Computed values

Crystal  Symmetry  Method  G [GPa]  Young's modulus of elasticity [GPa]
Tc₇Ni₉  I4/mmm  r2SCAN  108  283
YFe₄Al  F4̄3m  r2SCAN  45  113
Ni₃TeO₆  R3  r2SCAN  86  224
Dy₃Pd₂In₃  P6̄2m  r2SCAN+rVV10  37  97
Sc₅SbTe₄  R3̄m  r2SCAN  39  98
Ca₂PbSiN₄  I4̄2m  r2SCAN  22  62
Ti₂VMo₂  R3̄m  r2SCAN+rVV10  51  140
Li₂Ni₂Si  R3̄m  PBEsol  66  157
AuTh₄Se₃  I4/mmm  r2SCAN+rVV10  42  111
L12 LiAu₃  -  r2SCAN  24  67
ZnNb3S6  P6322  r2SCAN  46  117
CsNdZnTe₃  Cmcm  r2SCAN  9.7  24.9
GaZr₃N₄  Pm3̄m  r2SCAN  121  311
Y₂Au₂In  P4/mbm  r2SCAN  35  92
Sr3Ga2As4  C2/c  r2SCAN+rVV10  29  73
Tm₅Co₂Au  I4/mcm  r2SCAN  16  44